First-principles data

Q: What does HSE give for anti-CdI2-type Ti2O (P-3m1) (-2% uniaxial strain along [1-100])?
A: The lowest optical phonon at the zone centre (negative if imaginary) is 183.8 cm⁻¹.

Task: estimate the r²SCAN result for PbCd2SeTe2 (Cm) (-0.75% uniaxial strain along [010]).
Answer: lowest optical phonon at the zone centre (negative if imaginary) 22.33 cm⁻¹, mean electronic relative permittivity 7.471 and long-wavelength refractive index (mean over directions) 2.733

Q: What does DFT-LDA give for TeS2 (R-3m) (-1% biaxial strain in the (0001) plane)?
A: The lowest optical phonon at the zone centre (negative if imaginary) is 122.5 cm⁻¹.

Task: estimate the GGA-PBEsol result for SrLaPSe (R3m) ((0001) in-plane biaxial strain of +1.6%).
Answer: lowest optical phonon at the zone centre (negative if imaginary) 95.33 cm⁻¹